DFT results

When CoNi₄Si₁₀ (#12) (under biaxial strain of -1% in the (001) plane) is calculated with GGA-PBE, the density of states N(E) averaged over approximately EF ± 0.4 eV is 0.230 states/eV per atom, the strain energy is 1.807 meV/atom and the direction-averaged in-plane stress σip (positive for tension) is -2.058 GPa. When ThB₁₂ (#225) is calculated with AM05, the density of states N(E) averaged over approximately EF ± 0.4 eV is 0.127 states/eV per atom. We ran WC on HfMo₂N₃ (#12) (C2/m ordering, 50% unlike pairs) and found that its density of states N(E) averaged over approximately EF ± 0.4 eV is 0.314 states/eV per atom. We ran WC on TaSiCSn (P3m1) and found that its density of states N(E) averaged over approximately EF ± 0.4 eV is 0.714 states/eV per atom.